We ran LDA on HfSnCl8 [P2] (remark: doubtful: it includes the strain energy of another functional's geometry) and found that its energy of mixing ΔE_mix (reference states: HfCl4 and SnCl4, both in space group P2/c) is 3.684 meV per atom.